r²SCAN+rVV10 gives a free-standing (100) slab of antipolar orthorhombic (Pbca) HfO₂ with 6 cation layers (orientation given for a 10.0 × 5.2 × 5.0 Å bulk cell, each surface carrying 4 adsorbed H₂O per 26 Å²) (remark: not checked against measurements) a surface stress along the cell's 5.04 Å edge (positive if tensile) of -2.96 N/m, a surface stress perpendicular to the cell's 5.04 Å edge (positive if tensile) of -2.30 N/m and a magnitude of the shear surface stress along the cell's 5.04 Å edge of 0.00 N/m. r²SCAN+rVV10 predicts that a vacuum-separated Hf₀.₅Zr₀.₅O₂ (100) slab containing 7 cation planes and constructed from the non-centrosymmetric orthorhombic structure (space group Pca2_1) (polar axis along c, alternating Hf and Zr planes, clean surfaces) (remark: not checked against measurements) has a surface stress along the cell's 5.04 Å edge (positive if tensile) of 1.14 N/m, a surface stress perpendicular to the cell's 5.04 Å edge (positive if tensile) of 0.98 N/m and a magnitude of the shear surface stress along the cell's 5.04 Å edge of 0.21 N/m.